DFT results

Formula & Symmetry & Theory & Calculated Eg [eV] \\
\hline
Ba3CdTa2O9 & P-3m1 & HSE06@PBE & 5.26 \\